## baddeleyite-type HfO₂, Co_Hf, net magnetization 3 μB (q = +2), 2 μB (q = +1), metastable geometry for q = +2
HISS results
remark: the same atoms are lower as another defect; the spin is unsure; from an extrapolated curve; such values missed their lab check
relaxation energy (charge +2, from the geometry of charge +1): 1.30 eV
Huang Rhys factor (charge +2, from the geometry of charge +1): 42